Simulation summary

Crystal  Space group  Case  Theory  Remark  Result  expt.
ordered Cs$_{1.5}$Li$_{1.5}$As  R$\bar{3}$m, no. 166  -  r2SCAN50  -  computed largest gap near E$_{F}$ 4.016 eV; computed ε(lowest unoccupied) − ε(highest occupied) 4.016 eV  -
ordered Zr$_{0.5}$Ti$_{0.5}$AsTe  Imm2, no. 44  -  DFT-LDA  doubtful: it includes the strain energy of another functional's geometry  enthalpy of formation -0.9 eV atom⁻¹  -
CoHf$_{3}$In$_{2}$Zr$_{3}$  P$\bar{6}$2m, no. 189  -  DFT (PBEsol)  -  electronic DOS in a window of about ±0.4 eV centered on the Fermi energy 1.036 states/eV per atom; mixing enthalpy with respect to P$\bar{6}$2m Zr$_{6}$CoIn$_{2}$ and P$\bar{6}$2m Hf$_{6}$CoIn$_{2}$ 25.65 meV atom⁻¹  -
Bi$_{2}$S$_{3}$  P$\bar{1}$, no. 2  -  BLYP+D3  -  computed largest gap near E$_{F}$ 0.677 eV; computed ε(lowest unoccupied) − ε(highest occupied) 0.677 eV  Bi2S3 (orthorhombic, Pnma): band gap 1.3 eV
KZnSb  P-6m2  (11-20) surface, 4.5 Å film  DFT (PBEsol)  -  surface formation energy 0.5 J m⁻²  -
Zr5In3  Fmmm  (110) surface, 10.2 Å film  DFT (PBEsol)  -  electronic DOS in a window of about ±0.2 eV centered on the Fermi energy 1.266 states/eV per atom  -
AgPd$_{2}$Zn  Fm$\bar{3}$m, no. 225  Co substitutional on Pd, substituted fraction x = 1/16  MACE-MPA-0 (machine-learned potential)  -  substitution energy 1.5 eV  -
KCuF3  Pm-3m  Li substituting for Cu, 1 in 7  DFT (PBEsol)  -  substitution energy -2.8 eV  -
ordered V$_{3}$Te$_{0.5}$Se$_{0.5}$  Pm$\bar{3}$, no. 200  -  PET-OMat-S (machine-learned potential)  -  Hill-averaged shear modulus G$_{H}$ 76.28 GPa; Young's modulus (Voigt–Reuss–Hill average) 196.3 GPa; highest phonon frequency at q = 0 for the cell used in the calculation 280.4 1/cm; mixing enthalpy with respect to Pm$\bar{3}$n V$_{3}$Te and Pm$\bar{3}$n V$_{3}$Se 20.19 meV atom⁻¹; VRH Poisson's ratio 0.287; longitudinal wave velocity of the polycrystalline aggregate 5.805 km s⁻¹  -
Cd$_{3}$MgS$_{6}$Zn$_{2}$  -  (10$\bar{1}$0)-cut slab, thickness ≈ 12 Å, indexed as {11-20} in the underlying hexagonal cell  HSE06 hybrid DFT  -  computed energy gap 3.3 eV  -
Ag$_{5}$Au  P4/mmm, no. 123  -  EAM (force field)  -  average volume per atom 17 Å³ per atom  -
Ca$_{3}$Sr$_{4}$Zn$_{2}$  C2/m, no. 12  -  DFT (PBEsol)  -  average volume per atom 39 Å³ per atom  -
Al$_{4}$NiRh$_{5}$(110) surface  P4/mmm, no. 123  film thickness 6.3 Å  DFT (PBEsol)  -  electron work function 4.9 eV  -
θ-MnN  I4/mmm  Zn substituting for Mn, 1 in 16  r2SCAN meta-GGA  -  substitution energy 1.5 eV  -
BiO$_{6}$Ru$_{3}$  R3, no. 146  neutral missing O atom (4-fold site), 30-atom host supercell  HISS  -  electronic DOS in a window of about ±0.4 eV centered on the Fermi energy 0.286 states/eV per atom  -
CdGeLi$_{2}$(110) surface  Fm$\bar{3}$m, no. 225  film thickness 9.0 Å  r2SCAN+rVV10  doubtful: it includes the strain energy of another functional's geometry  surface formation energy 0.6 J m⁻²  -